Computed values

tricobalt boride (Co3B) [Pnma, orthorhombic], double counting: fixed, bands: pbesol, kelvin: 600; PBEsol+DMFT at 600 K with a fixed double counting; proportion of states on the magnetic ions at the poorer edge of the DMFT band gap, defined as 0 if the gap is absent or set by a broad band: 0.00 %
gamma-silicon nitride, (100)-oriented surface; r2SCAN; surface energy per unit area: 2.70 J/m^2; vs expt.: Si3N4 (phase not stated): mean surface energy 1.8 J/m² (clean powder surface)
B2H2O5Sr [P21, monoclinic]; r²SCAN+rVV10; V/N: 8.7 Å³ per atom
FeIn2SiSe6 [P21]; r²SCAN+rVV10; V/N: 26.6 Å³ per atom
bismuth oxide (Bi2O3) [I213, cubic]; r2SCAN; net spin moment: 0.00 μB/atom
TbFeC [P42/mmc]; r2SCAN; V/N: 16.1 Å³ per atom
BiRuO4 [P2/c]; HSE06; computed smallest direct gap: 1.48 eV
AlS3Sr2 [Cm, monoclinic]; r2SCAN; formation energy: -1.91 eV/atom
Ti2NbC2 [R-3m]; r2SCAN; V/N: 12.4 Å³ per atom
Ca2F6Ti [P-3m1, trigonal]; r2SCAN; V/N: 12.7 Å³ per atom
OS3V2 [P-1, triclinic]; r²SCAN+rVV10; V/N: 16.3 Å³ per atom
zinc-blende magnesium sulfide; a fit to the RPA's screening (on r²SCAN's bands); inverse range of the dielectric screening: 1.19 Å⁻¹
AlGe2Mn [Cmcm, orthorhombic], double counting: fixed, bands: pbesol, kelvin: 600; PBEsol+DMFT at 600 K with a fixed double counting; proportion of states on the magnetic ions at the poorer edge of the DMFT band gap, defined as 0 if the gap is absent or set by a broad band: 0.00 %
CoHMnO4 [Pmn21, orthorhombic]; r2SCAN; net spin moment: 0.00 μB/atom
BaO3V [R-3m, rhombohedral]; r2SCAN; V/N: 13.2 Å³ per atom
Y2Ni2Te3O12 [C2/m]; r²SCAN+U; ρ_calc: 5.33 g/cc; energy relative to the most stable decomposition products: 229 meV/atom